Simulation summary

| compound | symmetry | case | functional | remark | result |
|---|---|---|---|---|---|
| Mg4SnTeSe4 | Cm | - | DFT-PBEsol | doubtful: the cell and its end members may not have kept one structure | energy of mixing from Mg4SnTe5 and Mg4SnSe5 in the Imm2 structure 4.880 meV/atom |
| NiPtO3 | R-3 | F substituting for O, 1 in 24 | DFT-r2SCAN | not the ground state | largest spin moment on one atom 1.647 μB |
| trirutile-type NiTa2O6 | - | - | WC | doubtful: it includes the strain energy of another functional's geometry | energy of formation -2.39 eV per atom |
| MoNiAl10 | R-3 | - | PBEsol+DMFT | - | largest lasting moment of a d shell in the paramagnet 0.146 μB; largest instantaneous moment of a d shell 1.738 μB |
| CaCu5-type YFe5 | - | Lu dopant on an Y site, 1-in-6 replacement | DFT-r2SCAN | - | lattice constant a 5.119 Å; lattice constant c 3.931 Å; mean distance from the doped site to its 18 nearest neighbours 3.115 Å; change in volume per atom -0.516 % |
| N1 O1 Ti6 | R-3, #148 | F dopant on an O site, 1-in-4 replacement | DFT-PBEsol | - | density of states within about 0.4 eV of the Fermi level 0.727 states/eV per atom |
| O6 Ru1 Sr2 Ti1 | Fm-3m, #225 | neutral vacancy on the Ru sublattice, 40-atom supercell | DFT-r2SCAN | - | density of states within about 0.4 eV of the Fermi level 0.180 states/eV per atom; spin polarisation near the Fermi level 65.80 %; net spin moment of the cell 7.956 μB; largest spin moment on one atom 1.646 μB |
| LaBrI2 | P21/m | (010) surface, 11.4 Å film | DFT-r2SCAN | - | electron affinity 3.71 eV |